Computed values

Crystal & Space group & Method & Result \\
\hline
V₃Se₄ & C2/m, No. 12 & r²SCAN & mean Bader basin volume (V) 10.8 Å³; mean Bader basin volume (Se) 25.9 Å³ \\
ScTiCuGa & F-43m, No. 216 & r²SCAN & mean Bader basin volume (Sc) 11.1 Å³; mean Bader basin volume (Ti) 12.9 Å³; mean Bader basin volume (Cu) 19.0 Å³; mean Bader basin volume (Ga) 23.0 Å³ \\
CaCrSi₂O₆ & Pbca, No. 61 & r2SCAN+U & mean Bader basin volume (Ca) 11.2 Å³; mean Bader basin volume (Cr) 12.2 Å³; mean Bader basin volume (Si) 2.9 Å³; mean Bader basin volume (O) 15.8 Å³ \\
AcUN₃ & Pm-3m, No. 221 & r²SCAN & mean Bader basin volume (Ac) 22.8 Å³; mean Bader basin volume (U) 14.2 Å³; mean Bader basin volume (N) 14.3 Å³ \\
Cs₃PaNp₂Se₆ & C2/m, No. 12 & r2SCAN+rVV10 & mean Bader basin volume (Cs) 37.6 Å³; mean Bader basin volume (Pa) 22.6 Å³; mean Bader basin volume (Np) 23.0 Å³; mean Bader basin volume (Se) 36.6 Å³ \\
Na₂LiI₃ & Immm, No. 71 & r2SCAN+rVV10 & mean Bader basin volume (Na) 9.9 Å³; mean Bader basin volume (Li) 4.5 Å³; mean Bader basin volume (I) 53.3 Å³ \\
BaTbMn2O6 & P21/c & r2SCAN+U & mean Bader basin volume (Ba) 20.1 Å³; mean Bader basin volume (Tb) 13.5 Å³; mean Bader basin volume (Mn) 7.1 Å³; mean Bader basin volume (O) 11.4 Å³ \\
Hf2Rh2Sn & P4/mbm & r²SCAN & mean Bader basin volume (Hf) 13.5 Å³; mean Bader basin volume (Rh) 20.8 Å³; mean Bader basin volume (Sn) 23.2 Å³ \\